First-principles data

cubic Fe₄Rh₃Pd [Im3̄m, no. 229] | r2SCAN meta-GGA | average volume per atom 13.6 Å³ per atom
Nb2O5 [C2/m] | HSE06 hybrid DFT | calculated band gap 4.08 eV [observed: Nb2O5 (phase not stated): band gap 3.49 eV (approximate)]
cubic PrHg [Pm3̄m, no. 221] | DFT (PBE) | theoretical density 9.81 g/cm^3 | energy above the convex hull of competing phases -144 meV per atom | density of states at the Fermi energy 1.10 per eV per atom
tetragonal Tl₃PbBr₅ (trithallium lead pentabromide) [P4₁, no. 76] | r²SCAN+rVV10 | theoretical density 7.00 g/cm^3 | energy above the convex hull of competing phases 7 meV per atom | crystal binding energy relative to isolated atoms 2.95 eV per atom [observed: Tl3PbBr5 (orthorhombic, P212121): density 6.8 g/cm³]
orthorhombic Na₂CaSe₂ [Ima2, no. 46] | r²SCAN+rVV10 | magnetic moment 0.00 Bohr magnetons per atom
ScTaBe2B2 [P-6m2] | r2SCAN meta-GGA | G 167.2 GPa | Young's modulus (Y) 382 GPa
tetragonal MnFe₄Al₃ [P4/mmm, no. 123] | DFT (PBEsol) | theoretical density 6.71 g/cm^3 | density of states at the Fermi energy 1.03 per eV per atom
RbAg2VSe4 [Pma2] | r²SCAN+rVV10 | ΔEf -0.67 eV per atom